crystal  space group  functional  shear modulus [GPa]  Young's modulus [GPa]
Ho3Sc2Ga3O12 garnet  -  r2SCAN  83  215
Na6Cu7O14  C2/m  r2SCAN  26  67
Cs2HgBe11NiHf12Te12  P1  r2SCAN+rVV10  28  67
YCu31O48  R3  r2SCAN+U  80  208